First-principles data

rhombohedral Y₈SiAs₃Te₄ (R3̄m) by r²SCAN+rVV10 => plasma frequency 3.81 eV, square root of the mean-square Fermi velocity 6.71 ×10⁵ m/s, interconnect figure of merit ρλ 23.6 ×10⁻¹⁶ Ω m², smallest principal plasma frequency 3.09 eV, largest intraband plasma frequency 4.12 eV, ρλ along the most favorable axis 20.3 ×10⁻¹⁶ Ω m²
ScPd2Si2 (P4/nmm) by r²SCAN => real relative permittivity (n² − k²) at 633 nm 1.7, ε2 at 633 nm 17
tetragonal Zr₃Si₂ (P4/mbm) by r²SCAN => abs. cross section per particle volume (small sphere in water, 400–700 nm) 14 μm²/μm³, abs. cross section per particle volume (small sphere in water, 700–1350 nm) 5.9 μm²/μm³
monoclinic C₇H₅N (phenyl cyanide) (C2/c) by r²SCAN+rVV10 => average volume of carbon atoms by Bader partitioning 11.9 Å³, average volume of hydrogen atoms by Bader partitioning 5.9 Å³, average volume of nitrogen atoms by Bader partitioning 16.1 Å³
orthorhombic Pu₂SeS₂ (Immm) by HSE06 => calculated direct gap Eg^dir 1.98 eV
monoclinic Cm₂Br₅ (P2₁/m) by HSE06 => calculated direct gap Eg^dir 1.25 eV
tetragonal La₂MgRh₄Ge₃ (P4̄m2) by r²SCAN => reflectance (λ = 450 nm) 50 %, reflectance (λ = 550 nm) 52 %, reflectance (λ = 633 nm) 47 %, reflectance (λ = 650 nm) 47 %
Sr2CuGa3 (Fmmm) by r²SCAN => heat of formation -0.43 eV per atom
trigonal MgCdMnF₆ (P3̄1c) by r²SCAN+U shifted to the HSE06 gap => energy at which direct absorption first reaches 1 per micrometre 5.37 eV, calculated absorption onset relative to the band gap 0.99 eV, energy at which direct absorption first reaches 10 per micrometre 7.71 eV, α at 589 nm (direct transitions only) 0.00 per μm, theoretical maximum power conversion efficiency of a 0.5 μm thick solar cell from direct absorption 0.0 %
Mn2Pd8As (P4/mmm) by r²SCAN => plasma frequency 2.98 eV, square root of the mean-square Fermi velocity 4.24 ×10⁵ m/s, interconnect figure of merit ρλ 26.3 ×10⁻¹⁶ Ω m², smallest principal plasma frequency 2.11 eV, largest intraband plasma frequency 3.33 eV, ρλ along the most favorable axis 21.7 ×10⁻¹⁶ Ω m²
K2PmBiSe4 (P2/m) by r²SCAN+rVV10 => heat of formation -1.49 eV per atom
NbWIrPt (Pmmm) by r²SCAN => reflectance (λ = 450 nm) 59 %, reflectance (λ = 550 nm) 58 %, reflectance (λ = 633 nm) 59 %, reflectance (λ = 650 nm) 59 %